First-principles data

Sn2 Y1 Zn1 in No. 129 (r2SCAN structure) was studied in r2SCAN with spin–orbit coupling, where its a-axis ρ₀λ figure of merit in the constant-mean-free-path approximation equals 14.1 ×10⁻¹⁶ Ω m², its resistivity–mean free path product for transport along c, constant-λ approximation equals 23.8 ×10⁻¹⁶ Ω m² and its resistivity-mean free path product ρλ in the constant-λ approximation (from the orientationally averaged conductivity) equals 16.4 ×10⁻¹⁶ Ω m².

the gas-phase complex formed between HfI₄ and B(OH)(OSiH₃)₂ before they react to yield Hf(OB(OSiH₃)₂)I3 and HI (singlet; second reactant: a molecular model of boron's hydroxyl; surface modeled: silica) was studied in r2SCAN-D4//ωB97X-D3(BJ) (remark: not checked against measurements), where its H_rel (298 K, separated reactants as zero) equals -39.6 kJ/mol.

Within PBEsol ΔSCF on r2SCAN+rVV10 geometries, a C atom (bonded to 3 H and O; one of 3 alike) of intact adsorbed Si(nPr)(OMe)3 on dried amorphous SiO2, with strained, exposed Si and 1.4 free OH per nm² (coverage 0.69 per nm²) (remark: its lab check passed, but had no case like this; one small patch, and a learned potential made the glass; the surface is metastable, as it has a lower form) is found to have an E_B(C 1s) (adsorbate-free surface E_vac = 0, calibrated to one experimental line) of 292.74 eV.

Within r2SCAN+rVV10, the reaction Ga* + 3 F* + Ga(NMe2)3(g) → Ga vacancy + GaF2(NMe2)(g) + GaF(NMe2)2(g) at a top Ga atom (originally bonded to 3 F and 2 O) on fluorinated (010)-oriented beta-phase Ga₂O₃, fluorine areal density 11.6×10¹⁴ cm⁻² (1.37 nm² cell) (remark: this method missed its lab check on which materials etch; the surface is metastable, as it has a lower form) is found to have an overall reaction energy, normalised to the number of atoms removed of 4.47 eV.

the gas-phase dissociative electron attachment e⁻ + RuCl3(OH) → RuCl2(OH)⁻ + Cl was studied in r2SCAN-D4//ωB97X-D3(BJ) (remark: not checked against measurements), where its 0 K thermochemical threshold energy equals -0.01 eV.

Within RPBE//rev-vdW-DF2, an adlayer of C6H6 on Al-terminated Al3Ti(110) (1.87 nm² cell) (remark: not checked against measurements; at best metastable in rev-vdW-DF2; a forced packing, past saturation; lies above a mixture of thinner and denser layers in rev-vdW-DF2) is found to have an average chemisorption or physisorption energy per adsorbate at 3.7 per nm², negative if bound of 2.02 eV.

Within harmonic transition-state theory on rev-vdW-DF2, the reaction Me-amd* → CH3NC(CH2)NCH3* + H* on Si-terminated NiSi2(111) (Me-amd: N,N'-dimethylacetamidinate) (remark: this method missed its lab check on barriers) is found to have a log10 of the rate constant of the forward reaction in s⁻¹ at 200 °C of 3.8, a log10 of the rate constant of the forward reaction in s⁻¹ at 300 °C of 5.3, a log10 of the rate constant of the forward reaction in s⁻¹ at 400 °C of 6.4 and a log10 of the backward rate constant in site⁻¹ s⁻¹ at 300 °C and unit coverages of 6.6.

Within r2SCAN+rVV10, tetragonal (P42/nmc) ZrO2 with Ga on 6.25% of the cation sites and F on 3.12% of the anion sites (stress-free, one quasi-random Zr30Ga2O62F2 cell) is found to have a volume per cation site of 33.63 Å^3.

gaseous Si(O)Me (name: methyloxosilicon) was studied in ωB97M-V without VV10//ωB97X-D3(BJ), where its dipole moment equals 4.25 D.

Within scalar-relativistic r2SCAN, an isolated neutral I–Ba atom pair (lowest electronic state found, relative to the separate atoms) (remark: not checked against measurements) is found to have an interatomic potential at 0.35 Å of 10472.7 eV, an interatomic potential at 0.4 Å of 7279.1 eV, an interatomic potential at 0.45 Å of 5211.6 eV, an interatomic potential at 0.5 Å of 3808.8 eV, an interatomic potential at 0.6 Å of 2093.1 eV and an interatomic potential at 0.7 Å of 1268.6 eV.

Ta_Cu in Cu(111) (site depth 4.1 Å) was studied in rev-vdW-DF2 (remark: this method missed its lab check on pure metals), where its reaction energy ΔE for host + Ta(s) → Ta-substituted host + Cu(s) equals 1.20 eV.

Within optB86b-vdW, a bilayer of α-In2Se3-type Ga2Se3 (fourfold side down) on α-In2Se3-type Ga2Se3 (fourfold side up) in AcBbA BaAcB stacking (sites lettered from the bottom, anions in capitals) (remark: not checked against measurements) is found to have a VB edge position relative to E_vac on the upper side of -6.137 eV and a conduction band edge with respect to the vacuum level above the slab of -5.390 eV.

Interstitial Fe in bixbyite In2O3 in Ia-3 was studied in DD-RSH-CAM (remark: this charge state isn't settled), where its shortest Fe–O bond length, q = +4 equals 1.94 Å, its shortest Fe–O bond length, q = +3 equals 1.95 Å and its shortest Fe–O bond length, q = +2 equals 2.00 Å.

the transition state of the gas-phase ligand exchange MoO2I2 + SiH(CH3)3 → MoH(O)2I + SiI(CH3)3 (singlet path) was studied in ωB97X-D3(BJ), where its length of the breaking Mo–I bond equals 2.77 Å, its MBO(Mo–I) for the breaking bond equals 0.78, its length of the breaking Si–H bond equals 1.74 Å, its MBO(Si–H) for the breaking bond equals 0.33, its bond-forming Mo···H distance equals 1.75 Å and its MBO of the forming Mo–H bond equals 0.53.

A Ga atom (bonded to 4 O; 2.03 Å from the defect) at an O vacancy (charge 0; the missing O was bonded to 1 In, 2 Ga and 1 Zn; nearest metals In at 1.7 Å, Ga at 2.0 Å, Zn at 2.1 Å, Ga at 2.2 Å and In at 3.7 Å) in In-Ga-Zn oxide (amorphous, 3:1:2 metal atomic ratio) was studied in r2SCAN meta-GGA (remark: such values missed their lab check; a learned potential made the glass; it may ionize in a larger cell), where its gallium-71 quadrupolar coupling C_Q equals 25.4 MHz and its η (EFG) equals 0.18.

Within scalar-relativistic Hartree-Fock, an isolated neutral Ag–Te atom pair (lowest electronic state found, classical scattering by the repulsive part of the potential, by centre-of-mass energy) (remark: not checked against measurements) is found to have a momentum transfer cross-section σ_mt at a collision energy of 100 eV of 5.45 Å², a momentum transfer cross-section σ_mt at a collision energy of 300 eV of 3.59 Å², a momentum transfer cross-section σ_mt at a collision energy of 1000 eV of 2.02 Å² and a momentum transfer cross-section σ_mt at a collision energy of 3000 eV of 1.10 Å².